First-principles data

intrinsic stacking fault on (1 1 1) with displacement vector 1/6[1 1 -2] in fcc Rh
functional: r²SCAN
excess volume per unit area: 0.01 Å
nearest-neighbor Rh-Rh distance (shortest): 2.68 Å